| crystal | space group | case | expt. | theory | remark | result |
|---|---|---|---|---|---|---|
| HfSSe | - | Cl-for-S substitution in a sheet, sublattice concentration 1/12 | - | GGA-PBE | - | electron work function 4.90 eV |
| C | - | B substituting for C in a sheet, 1 in 32 | - | RPBE | doubtful | total magnetization of the cell 0.500 μ_B; largest local magnetic moment (spin contribution) 0.045 μ_B |
| BaHfO2S | P4mm, No. 99 | Fe-for-Hf substitution, sublattice concentration 1/8 | - | r²SCAN | - | substitutional energy 7.62 eV |
| Sb2Ga2Se4TeS | Pm, No. 6 | - | - | PBE+D3(BJ) | - | average bond length from Te to its 3 closest atoms 2.864 Å; average bond length from S to its 3 closest atoms 2.500 Å |
| SnO2 | I4/m | (100) surface, 16.2 Å film | - | GGA-PBE | - | mean nearest-neighbor separation 2.069 Å; distance between the top and bottom atomic planes of the slab 15.78 Å; shortest interatomic contact 2.018 Å |
| zinc-blende gallium(III) phosphide | - | - | band gap = 2.26 eV (cubic, 300 K) | DFT-LDA | - | theoretical energy band gap 1.43 eV |
| BAlSb2 | R3m, No. 160 | - | - | r²SCAN | doubtful | average DOS within approximately ±0.2 eV of the Fermi level 0.018 states/eV per atom |
| Al3PAs2 | I-4m2 | neutral P-on-Al antisite (next to 4 As), 30-atom cell | - | r²SCAN | - | theoretical largest eigenvalue gap in the neighborhood of the Fermi level 1.230 eV; theoretical ε(lowest unoccupied) − ε(highest occupied) 0.344 eV |
| HfZrTiN3 | P3m1, No. 156 | Nb-for-Hf substitution, sublattice concentration 1/4 | - | GGA-PBE | - | average DOS within approximately ±0.4 eV of the Fermi level 0.364 states/eV per atom |
| Ta3CN2 | Amm2, No. 38 | (010) surface, 9.2 Å thick layer | - | RPBE | - | electron work function 4.08 eV |
| Li2NbVF6 | R3 | - | - | GGA-PBEsol | doubtful | ρ 4.412 g/cm3; mean nearest-neighbor separation 1.986 Å; unit cell dimension a 4.993 Å; cell parameter along the c axis 14.21 Å; average bond length from V to its 6 closest atoms 2.057 Å; average bond length from Nb to its 6 closest atoms 2.138 Å |
| Cd5Zn2SSe6 | R3m | Li substituting for Cd (site 5 of 5), 20% Li | - | PBE+D3 | - | theoretical largest eigenvalue gap in the neighborhood of the Fermi level 0.875 eV; theoretical ε(lowest unoccupied) − ε(highest occupied) 0.000 eV |
| B1 yttrium monoselenide | - | (001) surface, 14.2 Å thick layer | - | GGA-PBEsol | - | mean nearest-neighbor separation 2.799 Å; distance between the top and bottom atomic planes of the slab 11.93 Å; shortest interatomic contact 2.723 Å |
| NaAlSi | - | (100) film, about 8 Å thick, with Sn for the outermost Al | - | PBE+D3(BJ) | doubtful | average DOS within approximately ±0.2 eV of the Fermi level 0.158 states/eV per atom |
| Ge2SiN4 | P2_1/m, No. 11 | Al-for-Ge substitution (site 2 of 2), sublattice concentration 1/8 | - | PBEsol+D3(BJ) | doubtful: the moment doesn't fit the electron count, so bands are partly filled on this k-mesh | total magnetization of the cell 0.703 μ_B; largest local magnetic moment (spin contribution) 0.180 μ_B |
| PbGeCSi | P3m1, No. 156 | (11-20) surface, 3.8 Å thick layer | - | GGA-PBEsol | - | γ_surf 0.75 J m⁻² |